Calculated properties

Formula; Space group; Case; Method; Remark; Maximum zone-center phonon frequency (no LO-TO splitting) [1/cm]
Ag6TeS6; R-3m; -; DFT (PBEsol); without LO-TO splitting; 326
MoRu2Zn; #225; at 10 GPa; r2SCAN meta-GGA; without LO-TO splitting; 251
ZrSnO4; #65; -; HSE06 hybrid DFT; without LO-TO splitting; 775
AuBiOTe; #67; at 3 GPa; HSE06 hybrid DFT; without LO-TO splitting; 390